Crystal	Symmetry	Functional	Magnetization M [μ_B/atom]
CaMgP2Se6	R3, No. 146	r2SCAN+rVV10	0.00